Calculated properties

## a-In–Ga–Zn–O with cation ratio In:Ga:Zn = 4:2:3, O atom (bonded to 2 In, 1 Ga and 1 Zn; 3.19 Å from the defect) at an O vacancy (charge 0; the missing O was bonded to 1 In, 1 Ga and 1 Zn; nearest metals Ga at 1.7 Å, Zn at 1.9 Å, In at 2.4 Å, Zn at 3.0 Å and Zn at 3.5 Å)
r2SCAN results
remark: such values missed their lab check; a learned potential made the glass
¹⁷O quadrupolar coupling constant C_Q: 3.10 MHz
quadrupolar asymmetry parameter ηQ: 0.83

## gaseous Ir(MeCp)(chd), name: (1,3-cyclohexadiene)(methylcyclopentadienyl)iridium
binary-encounter-Bethe (BEB) theory on G0W0 levels//ωB97X-D3(BJ) results
remark: not checked against measurements
total electron ionization cross section at 8 eV: 0.231 Å²
total electron ionization cross section at 10 eV: 2.02 Å²
total electron ionization cross section at 12 eV: 4.43 Å²
total electron ionization cross section at 15 eV: 9.13 Å²
total electron ionization cross section at 20 eV: 17.7 Å²
total electron ionization cross section at 30 eV: 29.4 Å²

## Cl_O defect in a-In-Zn-O (In/Zn = 1/1), O site coordinated by two Zn (1.96, 2.22 Å) and two In (2.09, 2.14 Å) in the pristine host
HSE06 (relaxed in HSE06) results
remark: a learned potential made the glass; not checked against measurements; one site in one model
Fermi level, counted upwards from the conduction band minimum, at which the ion takes two electrons and parts into a neutral O vacancy and a distant ion (charge +1): 0.68 eV

## gas-phase ligand exchange Ga(CH3)3 + Al(N(CH3)2)3 → Ga(N(CH3)2)(CH3)2 + Al(N(CH3)2)2(CH3)
collision-limit rate theory on PW6B95-D3(BJ)//ωB97X-D3(BJ) results
remark: not checked against measurements; no saddle was found, and the real rate may be far lower; the pair may be trapped as a complex
decadic logarithm of an upper limit on the reaction rate constant in cm³ per molecule per second at 100 °C in the high-pressure limit: -10.8
decadic logarithm of an upper limit on the reaction rate constant in cm³ per molecule per second at 200 °C in the high-pressure limit: -10.4
decadic logarithm of an upper limit on the reaction rate constant in cm³ per molecule per second at 300 °C in the high-pressure limit: -10.1
decadic logarithm of an upper limit on the reaction rate constant in cm³ per molecule per second at 400 °C in the high-pressure limit: -9.9

## PtAl2 (platinum dialuminide) [Fm-3m], CaF2-type lattice, uniaxial strain perpendicular to (110), no lateral (Poisson) relaxation
r2SCAN results
deformation energy ΔE at 1.2% strain in tension: 1.6 meV atom⁻¹
deformation energy ΔE at 3% strain in tension: 9.8 meV atom⁻¹
deformation energy ΔE at 6% strain in tension: 38.0 meV atom⁻¹
deformation energy ΔE at 9% strain in tension: 82.7 meV atom⁻¹
deformation energy ΔE at 12% strain in tension: 141.3 meV atom⁻¹
deformation energy ΔE at 15% strain in tension: 210.8 meV atom⁻¹

## baddeleyite (zirconia), N replacing O paired with La replacing Zr (NO–LaZr), charge -1, spin 1/2, on the O site with 4 Zr at a mean 2.21 Å, about C1 symmetry, nucleus: Zr with 6 O at 2.05 to 2.36 Å and 1 N at 2.19 Å, 2.19 Å from the atom with the most spin
PBEsol on HSE06 geometries results
remark: this charge is never the stable one; the isotropic part lacks core polarization
Zr-91 spin-dipolar hyperfine constant A_dip (A∥ = A_iso + 2A_dip): -0.95 MHz

## NiSi2 (nickel disilicide) [Fm-3m], Bi replacing Si (BiSi)
r2SCAN results
remark: not checked against measurements
heat of solution of bismuth (references: bulk Bi and bulk Si): 3.23 eV

## O on C's site with added H near the interface of nitrided SiO2 on the polar faces of 4H-SiC, 3.3 Å into the 4H-SiC from interface 1, the Si face, (0001), of 4H-SiC against nitrided SiO2
TASK results
remark: one site in one model; a metastable level in HSE06; the same calculation in HSE06 missed its lab check
+3/+2 trap level above the valence band edge of 4H-SiC: 1.28 eV

## N2H4* → NH2NH* + H* on Mo(110) precovered with 6.2 I/nm², simulation cell of 1.12 nm² in the surface plane
rev-vdW-DF2 results
nitrogen-hydrogen distance in the activated complex (bond being broken): 1.43 Å
imaginary frequency of the transition state (magnitude, rigid slab): 1347 cm⁻¹
net Bader charge of the adsorbate at the transition state: -0.40 e
ZPE(TS) − ZPE(reactant state): -0.22 eV

## tetragonal (P42/nmc) Hf0.5Zr0.5O2 with Ce on 12.5% of the cation sites, clamped to the polar phase's (001) plane at 0% biaxial strain, in its own lowest orientation, one quasi-random Hf14Zr14Ce4O64 cell
r2SCAN+rVV10 results
remark: this method missed its lab check
relative energy (polar Pca2_1 film = 0): 36.1 meV per formula unit

## diamond cubic Si [Fd-3m], B on Si's site next to interstitial C, net spin 0 μB at charge +1 and 1 μB at charge 0
HISS + one-dimensional multiphonon theory with HSE06 coupling results
remark: one vibration describes it poorly; from an extrapolated curve; other routes probably dominate; such values missed their lab check badly, and real capture can be far faster
direct multiphonon-emission cross section for conduction-band electron capture at 300 K, q = +1: 2.1e-21 cm²

## ferromagnetic Ni(111) slab with one Sc-for-Ni substitution 4.0 Å below the surface
RPBE on rescaled rev-vdW-DF2 geometries results
remark: the same calculation in rev-vdW-DF2 missed its lab check on pure metals
substitution energy of Sc for Ni relative to solid Sc and ferromagnetic bulk Ni: -0.85 eV

## α-alumina, N replacing O (NO), spin magnetic moments of 0 and 1 μB in charge states +3 and +2, respectively
HISS results
remark: it has rearranged away from the named sites; a lower electronic state was found; such values missed their lab check
vertical emission energy for recombination of a conduction band electron with the defect in charge state +3: 2.17 eV
vertical photoionization energy for hole emission from charge state +3: 7.28 eV

## wurtzite AlN with Mg on 12.5% of the cation sites and Zr on 12.5% of the cation sites, with the dopants confined to every second basal plane, stress-free, Al36Mg6Zr6N48 cell, uniform polarization reversal through the layered hexagonal structure
LDA results
remark: the same calculation in r2SCAN+rVV10 missed its lab check; real films switch at far lower fields
intrinsic Ec from the steepest slope of the path (forward): 19.0 MV/cm
backward intrinsic coercive field (maximum-slope estimate from the switching path): 19.0 MV/cm

## hydroxylated m-HfO2(-111) slab carrying 2.3 terminal OH and 2.3 bridging OH groups per square nanometre, reaction O-H* + O-Si(SiCl3)Cl2* → (O)2Si(SiCl3)Cl* + HCl (later ligand exchange; following O-H* + Si2Cl6 → O-Si(SiCl3)Cl2* + HCl; the grafted Si is bonded to one OH of the surface; SiCl3 = trichlorosilyl), periodic cell with a 1.31 nm² cross section
r2SCAN+rVV10 results
remark: a surface group had already gained or lost an atom, unlike in the equation; the saddle covers only part of the step; the starting fragment isn't quite the equation's
zero-point correction to the activation barrier: -0.14 eV

## bare wurtzite ZnO(10-10), ordered monolayer of the thiol C11H24S (R-SH → RS* + H*, R = undecyl, H* on a surface anion), 3.98 molecules per nm², 2 per cell
BEEF-vdW on rev-vdW-DF2 geometries results
remark: not checked against measurements
average reaction energy per adsorbate (uncoated surface and gas as reference, negative = favourable): -2.28 eV

## gaseous Ru(allyl)Cl(CO)3, name: (allyl)tricarbonylchlororuthenium
G0W0@ωB97X-D3(BJ)//ωB97X-D3(BJ) results
remark: not checked against measurements
EB of occupied level 19 (numbered from the HOMO, degenerate levels grouped): 25.9 eV
EB of occupied level 20 (numbered from the HOMO, degenerate levels grouped): 35.4 eV

## zincblende Si0.5Ge0.5, O in an interstitial position paired with a Si-site vacancy (O_i–V_Si), atomically ordered alloy, net magnetization 1 μB/cell (q = -1), 0 μB/cell (q = -2)
HSE06 results
remark: the same atoms are lower as another defect; such values missed their lab check
free-to-bound emission linewidth at 0 K (hole capture in charge state -2): 0.11 eV

## Co adatom on Mg(0001)
transition-state theory on r2SCAN+rVV10 results
remark: this method missed its lab check on barriers; the search for paths was incomplete; the prefactor is assumed, and may be tenfold off
surface exchange rate per path for the adatom at 25 °C: 14 s⁻¹
surface exchange rate per path for the adatom at 100 °C: 2500 s⁻¹
surface exchange rate per path for the adatom at 250 °C: 920000 s⁻¹
surface exchange rate per path for the adatom at 400 °C: 2.5e+07 s⁻¹

## rutile germanium dioxide, Ag replacing Ge (AgGe), charge -1, spin 1, about D2h symmetry, nucleus: Ge with 6 O at 1.82 to 1.92 Å, 3.46 Å from the atom with the most spin, mean of 4 alike
r2SCAN on HSE06 geometries results
remark: the isotropic part lacks core polarization
isotropic hyperfine coupling A_iso of the ⁷³Ge nucleus: -1.91 MHz
⁷³Ge anisotropic hf coupling A_aniso (A∥ = A_iso + 2A_aniso): -0.19 MHz

## a-In–Ga–Zn–O with cation ratio In:Ga:Zn = 1:2:1, O atom (bonded to 2 In, 1 Ga and 1 Zn at 1.94 to 2.22 Å), quenched structure 8, no defects
r2SCAN with semicore states results
remark: such values missed their lab check; a learned potential made the glass
¹⁷O quadrupolar coupling constant C_Q: -2.08 MHz

## low-density amorphous structure of InGaZnO4 at 5.53 grams per cubic centimetre, In atom (neighbours O at 2.10, 2.10, 2.19, 2.21, 2.22 and 2.35 Å; nearest metal In at 3.23 Å; 4.65 Å from the defect) at an O vacancy with one H 2.4 Å away (charge 0; as H on metal; the missing O was bonded to 2 In and 1 Zn; the metals nearest to the vacant site are In at 1.9 Å, In at 2.3 Å, Zn at 2.4 Å, In at 3.2 Å and Zn at 3.3 Å)
LAK on r2SCAN geometries results
remark: a learned potential made the glass; this form is never the stable one in HSE06
spin-up minus spin-down s-electron count in the atomic PAW sphere: 0.002 electrons
p contribution to the atom's net spin in its projector augmented-wave (PAW) sphere: 0.000 electrons
d component of the site-projected spin magnetisation (PAW sphere): 0.001 electrons

## hydroxylated hexagonal La2O3(0001), with 10.0 OH per nm², band of the symmetric Si-C stretch of CH3 bonded to Si (one mode per cell) at the reacting site after the step O-H* + SiMe3(NMe2) → O-SiMe3* + HNMe2, 1.2 nm² cell
r2SCAN+rVV10 results
remark: such values missed their lab check in r2SCAN+rVV10; one of several forms of this termination; the product may have lower forms
harmonic frequency: 608 cm⁻¹
harmonic frequency with H replaced by D: 540 cm⁻¹

## Ir (iridium) [Fm-3m], freestanding 5.12 nm thick membrane with (111) surface orientation, made, 23-atomic-layer film with current flowing along [10-1] at 300 K
r2SCAN results
remark: not checked against measurements
width-normalized ballistic conductance at ΔEF = -0.2 eV: 115 G₀/nm
width-normalized ballistic conductance at ΔEF = -0.1 eV: 113 G₀/nm
width-normalized ballistic conductance at ΔEF = +0.1 eV: 113 G₀/nm
width-normalized ballistic conductance at ΔEF = +0.2 eV: 112 G₀/nm